Calculated properties

Q: What does r2SCAN give for Zr3Ni (Cmcm)?
A: The bulk modulus B_0 is 107 GPa.

Task: estimate the r²SCAN+rVV10 result for SiTe2 (P21/c).
Answer: bulk modulus B_0 14 GPa

Task: estimate the r2SCAN result for Ca5Cu2Sn (I4/mcm).
Answer: ω_p 1.77 eV, Fermi-surface rms average of v_F 3.05 ×10⁵ m/s, λ × ρ_0 51.2 ×10⁻¹⁶ Ω m², minimum unscreened plasma frequency 1.72 eV, ħω_p (max) 1.88 eV and best-axis ρλ 48.4 ×10⁻¹⁶ Ω m²

Task: estimate the r2SCAN result for Ba2FeNi2N2 (Cmce).
Answer: computed E_gap 0.0 eV

Q: What does r2SCAN give for Ti2Rh5As (Pbam)?
A: The density of states at the Fermi energy is 0.11 per eV per atom.

Q: What does r²SCAN+U give for K3Mn2O8 (C2/m)?
A: The mean atoms-in-molecules (AIM) charge on K is 0.89 e, the mean atoms-in-molecules (AIM) charge on Mn is 2.04 e and the mean atoms-in-molecules (AIM) charge on O is -0.84 e.

Q: What does r²SCAN+rVV10 give for Ba2HfS4 (P21/m)?
A: The b-axis hole effective mass is 0.62 m₀, the hole effective mass along a direction 3° from [10−1] is 3.8 m₀ and the hole effective mass along a direction 10° from [101] is 5.8 m₀.

Q: What does r2SCAN give for YbNiIn4 (Cmcm)?
A: The elastic shear modulus is 32.2 GPa, the Young modulus is 83.3 GPa, the Poisson ratio (ν) is 0.29, the density is 8.73 g/cm^3, the B is 67.0 GPa and the elastic anisotropy index Aᵁ is 0.65.

Q: What does r2SCAN give for CaCu5-type ThCo5?
A: The magnitude of the Th spin magnetic moment with spin-orbit coupling is 0.29 μ_B and the spin contribution to the total magnetic moment with SOC is 7.08 μB per formula unit.

Task: estimate the r2SCAN result for Rh3Pd (P4/mmm).
Answer: ⟨V_Bader⟩(Rh) 13.9 Å3 and ⟨V_Bader⟩(Pd) 14.4 Å3

Q: What does HSE06 give for CuAuSeS3 (P21/m)?
A: The computed E_gap is 1.0 eV.

Task: estimate the r²SCAN+rVV10 result for LiAm2Br6 (C2/m).
Answer: minimum Am–Br interatomic distance 2.81 Å and minimum Li–Br interatomic distance 2.81 Å